DFT results

crystal  symmetry  theory  remark  result
YMn2P2  I4/mmm  r²SCAN  -  magnetic moment 0.00 μB/atom
EuSbF8  P21/m  r²SCAN shifted to the HSE06 gap  -  refractive index at long wavelengths 1.46; electronic permittivity 2.13; refractive index at 589 nm 1.47; birefringence at long wavelengths 0.039; birefringence at 589 nm 0.043; Abbe number 88
Y5S6  C2/m  r²SCAN  metallic, and in good metals electrons carry most of the heat  bulk over shear modulus 1.57; longitudinal sound speed 5.86 km/s; transverse sound speed 3.44 km/s; mean sound speed 3.81 km/s; Debye temperature 400 K; minimum lattice thermal conductivity 0.88 W/(m K)
Ca2PtZn4Ge3  P-4m2  r²SCAN  -  reflectance (450 nm) 51 %; reflectance (550 nm) 48 %; reflectance (633 nm) 46 %; reflectance (650 nm) 44 %
Y3PS6  Cmc2_1  r²SCAN  -  bulk over shear modulus 2.56; longitudinal sound speed 4.87 km/s; transverse sound speed 2.47 km/s; mean sound speed 2.77 km/s; Debye temperature 287 K; minimum lattice thermal conductivity 0.66 W/(m K)
YCo3B2  P6/mmm  r²SCAN  -  field gradient Vzz (Y) 15.8 ×10²¹ V/m²; field gradient's asymmetry (Y) 0.00; field gradient Vzz (Co) 3.92 ×10²¹ V/m²; field gradient's asymmetry (Co) 0.87; quadrupole coupling size (Co) 39.8 MHz; highest NQR line (Co) 7.83 MHz
Sc2C  R-3m  r²SCAN  -  log moment slope with log volume 4.72; hydrostatic bulk modulus 82.1 GPa
NiPt6Au  P4/mmm  r²SCAN  -  formation energy -0.02 eV/atom
TiPdCd  P4/nmm  r²SCAN  -  permittivity at 633 nm (ε1) -13; permittivity at 633 nm (ε2) 28
RhIrB  P2_1/m  r²SCAN  -  permittivity at 633 nm (ε1) -7.4; permittivity at 633 nm (ε2) 22
Ca5Bi3  P6_3/mcm  r²SCAN+rVV10  -  mean Bader basin volume (Ca) 17.5 Å³; mean Bader basin volume (Bi) 55.2 Å³
BaAu2(SO4)4  C2/m  r²SCAN  -  electrons per atom (filled shells, Ba 5p) 6.0; band centre from the valence band top (filled shells, Ba 5p) -9.99 eV; electrons per atom (filled shells, Au 5d) 8.9; band centre from the valence band top (filled shells, Au 5d) -3.42 eV; electrons per atom (filled shells, S 3p) 1.2; band centre from the valence band top (filled shells, S 3p) -6.15 eV
ScNi2B2  C2/c  r²SCAN  -  colour CIELAB (L*) 75; colour CIELAB (a*) 1; colour CIELAB (b*) 5; colour CIELAB (C*) 5
Cm(OH)3  P6_3/m  r²SCAN  -  mean Bader basin volume (Cm) 16.1 Å³; mean Bader basin volume (O) 13.6 Å³; mean Bader basin volume (H) 3.0 Å³
Sc3MgIn  Cmcm  r²SCAN  -  electrons outside the atoms per formula unit 0.45
Zr7Co2Se2  Imm2  r²SCAN  -  volume 19.6 Å³/atom